Calculated properties

Within DD-PBE0 on HSE06 geometries, the Ga-Li pair (Ga_Mg–Li_Mg) in MgO (magnesium oxide) (charge -1, spin 1/2, about C2v symmetry, nucleus: Mg with 6 O at 2.02 to 2.11 Å, 4.36 Å from the atom with the most spin, mean of 2 alike) (remark: this charge is never the stable one; the isotropic part lacks core polarization) is found to have an isotropic HFCC of magnesium-25 of -7.06 MHz and an anisotropic ²⁵Mg hyperfine coupling constant b (A∥ = a + 2b) of -0.35 MHz.